First-principles data

We ran GGA-PBEsol on the (10-10) WCr2 surface [No. 194] (thickness t = 12.4 Å) and found that its DOS within ~0.2 eV of EF is 1.309 states/eV per atom. When Al25Te2P27 [No. 160] (widely separated impurity pair) is calculated with r2SCAN+D3(BJ)-ATM (remark: doubtful), the pair interaction energy (negative = attractive) is -0.130 eV. When the (11-20) Ta3MoGa2C2 surface [No. 156] (thickness t = 4.6 Å) is calculated with vdW-DF3-opt1, the WF is 4.03 eV. When the (100) Nb8Mn surface [No. 139] (thickness t = 9.7 Å) is calculated with optB88-vdW, the DOS within ~0.2 eV of EF is 1.119 states/eV per atom. We ran r2SCAN+D3(BJ)-ATM on a neutral Li interstitial in TiP2S6 [R3] (36-atom cell) and found that its net spin magnetic moment per cell is 1 μ_B and its maximum local spin moment is 0.277 μ_B. When a neutral nitrogen-on-indium antisite defect (site 1 of 6) in In6NP5 [No. 156] (supercell of 36 atoms) is calculated with r2SCAN+D4, the theoretical occupied-unoccupied gap is 0.000 eV. We ran HSE on the (0001) Cs2TaBr6 surface [No. 164] (thickness t = 6.3 Å) and found that its WF is 3.34 eV. We ran GGA-PBEsol on ordered InTe0.5Se0.5 [No. 166] and found that its DOS within ~0.4 eV of EF is 0.464 states/eV per atom.